Compound, Functional, E − E_start [eV]
"Si: the Si(001) surface with 2 P, 1 Si and 1 H added, structure 140095", PBEsol, 0.20